First-principles data

When the La₂PtGa (010) surface (space group P2₁/m, no. 11) (thickness t = 13.0 Å) is calculated with SG4, the near-Fermi-level density of states (DOS, window half-width ≈ 0.2 eV) is 1.067 states/eV per atom.
We ran PBEsol+SOC on Hf2Mn3Ge (space group P63/mmc) and found that its magnetic moment per atom is 0.18 μ_B/atom.
We ran DFT (PBEsol) on a neutral zinc monovacancy (site 6 of 7) in CaPdZn₁₁ (space group P1̄, no. 2) (26-atom supercell, referenced to the pure elements) and found that its formation enthalpy is 0.95 eV.
When the ScCuSSe (001) surface (space group C2/m, no. 12) (thickness t = 11.7 Å) is calculated with hybrid DFT (HSE06), the calculated lowest direct bandgap is 2.016 eV.
We ran DFT (r2SCAN) on a molybdenum-for-vanadium substitution in VW₂GeSi₅ (space group I4mm, no. 107) (1 out of 4) and found that its near-Fermi-level density of states (DOS, window half-width ≈ 0.4 eV) is 0.230 states/eV per atom.
We ran PET-OMAD-S (machine-learned potential) on ZrTaCSn (space group P3̄m1, no. 164) and found that its lowest optical-branch frequency at the BZ center (negative for an imaginary mode) is 62.91 cm⁻¹.
When the Rb₂Te₅ (110) surface (space group C2/m, no. 12) (thickness t = 13.5 Å) is calculated with optB88-vdW, the ionization potential is 3.71 eV.
We ran DFT (PBEsol) on a neutral aluminum monovacancy (site 5 of 5) in ordered In₀.₅Al₂.₅N₂P (space group Cm, no. 8) (supercell of 36 atoms) and found that its average outward displacement of the defect's nearest neighbors is -0.663 angstrom and its largest host-atom relaxation distance is 1.998 angstrom.
We ran BEEF-vdW on the Mn₂CoAl (110) surface (space group P4mm, no. 99) (thickness t = 8.0 Å) and found that its calculated E_g is 0.00 eV.
We ran DFT-LDA on a neutral iridium monovacancy (next to 10 Ir and 2 Mo) in MoIr₇ (space group Fm3̄m, no. 225) (supercell of 32 atoms) and found that its near-Fermi-level density of states (DOS, window half-width ≈ 0.4 eV) is 0.844 states/eV per atom.
When a neutral tantalum antisite on the iridium site in TaIrCu₄ (space group F4̄3m, no. 216) (24-atom supercell, referenced to the pure elements) is calculated with mBEEF (remark: doubtful: it includes the strain energy of another functional's geometry), the formation enthalpy is 1.50 eV.
When a bismuth-for-aluminum substitution in NiAs-type AlAs (1 out of 18) is calculated with OFR2, the energy of substitution is 1.73 eV.
We ran PBEsol+DMFT on a niobium-for-hafnium substitution in KCuHfS₃ (space group Cmcm, no. 63) (1 out of 6) and found that its maximum dynamically screened moment of a d shell in the paramagnetic state is 0.872 μ_B and its max. instantaneous d moment is 1.744 μ_B.
We ran DFT (r2SCAN) on the ScInZnSe₃ (010) surface (space group P2₁/m, no. 11) (thickness t = 7.7 Å) and found that its mean NN distance is 2.535 angstrom, its slab thickness between the outermost nuclei is 6.594 angstrom and its minimum distance between any two atoms is 2.313 angstrom.
When a selenium-for-bromine substitution in HfCl₂Br₂ (space group P2/c, no. 13) (1 out of 12) is calculated with r2SCAN+D3(BJ), the a is 6.345 angstrom, the lattice parameter b is 7.989 angstrom, the c-axis length is 6.202 angstrom, the mean dopant–nearest-neighbour distance is 2.496 angstrom and the relative change in volume per atom is 0.099 %.
We ran DFT (r2SCAN) on CaSn₂Bi₂ (space group Cmcm, no. 63) (remark: doubtful) and found that its near-Fermi-level density of states (DOS, window half-width ≈ 0.2 eV) is 0.335 states/eV per atom.